First-principles data

[DFT (r2SCAN)] orthorhombic PdZnIn (Pnma), (103)-oriented surface: work function = 4.20 eV
[the study of adsorption in HSE06 (starting from r2SCAN's structures)] monoclinic Pd4GeAs3 (Pm), (011)-oriented surface (remark: on one of two sides that nearly tie): adsorption energy of CO by HSE06 = -0.36 eV, adsorption energy of H less that of CO by HSE06 = 0.29 eV
[r2SCAN+rVV10] hcp Hf (P63/mmc), (11-21) surface: work function = 3.49 eV; vs observed: Hf (P63/mmc): work function = 3.53 eV (thermal work function, thermionic)
[r2SCAN+rVV10] rhombohedral CoZrF6 (cobalt hexafluorozirconate) (R-3): net moment = 0.00 μB/atom
[DFT-PBEsol] orthorhombic Ca2CuAg (Amm2): net moment = 0.00 μB/atom
[G0W0 from r2SCAN] monoclinic LuTaO4 (lutetium tantalate) (P2/c): calculated excess of the least direct gap over the band gap by G0W0, before the exciton = 0.18 eV
[DFT (r2SCAN)] monoclinic Mg3Au6Zn (P2_1/m), (010)-oriented surface (remark: on (010), next to Au): energy of H2's fragments side by side in r2SCAN = 0.11 eV
[DFT (r2SCAN)] orthorhombic Sc2Co3Ge5 (Cmc2_1), (021)-oriented surface, spin-restricted: surface energy = 1.47 J/m2
[DFT (r2SCAN)] K2U7O22 (Pbam): calculated band gap = 1.72 eV
[DFT (r2SCAN)] hexagonal BaFeO3, (10-13)-oriented surface: surface energy = 1.03 J/m2
[r2SCAN, against HSE06's band edges] triclinic Bi14WO24 (P1), point defect Pb_Bi: defect's donor level, below the conduction-band bottom = 2.29 eV, defect's deepest level, from the nearer band edge = 1.51 eV, defect's acceptor level, above the valence-band top = 1.51 eV, defect's classical barrier to capture = 0.78 eV, peak energy of the acceptor's emission = 1.71 eV
[DFT (r2SCAN)] Ba2ScO4 (I4/mmm): shear modulus = 45 GPa, Young's modulus = 117 GPa
[DFT (r2SCAN)] triclinic Bi8Zn16NbV7O48 (P1): energy of formation = -1.93 eV/atom
[HSE06 with spin-orbit coupling where it matters, averaged at 300 K, over all directions] Ag2AlBSe4 (I-4): mean hole mass in HSE06 = 0.83 mₑ
[DFT (r2SCAN)] BaSe2S (P21), (100) surface: surface energy = 0.38 J/m2
[r2SCAN+rVV10] orthorhombic BeB2C2 (Pmmn): net moment = 0.00 μB/atom
[r2SCAN+U] rhombohedral Sc8Ga7IrF48 (R-3), spin-restricted: density = 3.79 g/cm³
[DFT (r2SCAN)] Sc3TeSe (P21/m), (10-1) surface: surface energy = 0.67 J/m2
[r2SCAN+rVV10] monoclinic As2O3 (arsenic trioxide) (P2_1): shear modulus = 14 GPa, Young's modulus = 34 GPa; vs observed: As2O3 (amorphous): shear modulus = 4.5 GPa, Young's modulus = 11.9 GPa
[r2SCAN+rVV10] tetragonal In2SbTe (P4/mmm), (110)-oriented surface: surface energy = 0.42 J/m2
[DFT (r2SCAN)] monoclinic Ag2Nb4O11 (Cc): density = 6.09 g/cm³, energy above competing phases = 4 meV/atom, cohesive energy = 6.11 eV/atom
[r2SCAN+rVV10] monoclinic Cu2CdSnTeSe3 (Cm): energy of formation = -0.38 eV/atom
[DFT (r2SCAN)] orthorhombic Mn6Co5In (Cmmm): shear modulus = 91 GPa, Young's modulus = 228 GPa
[DFT (r2SCAN)] Hf2Ru12P7 (P-6): volume = 13.8 Å³/atom